Simulation summary

Zr2SSe3 (Cm), sheet, 1 layer
functional: r2SCAN+D3(BJ)
hole effective mass (harmonic mean over directions): 0.213 mₑ

monoclinic Pt1 S3 Se3 Sn2 (Cm)
functional: r2SCAN+rVV10
hole effective mass (harmonic mean over directions): 0.655 mₑ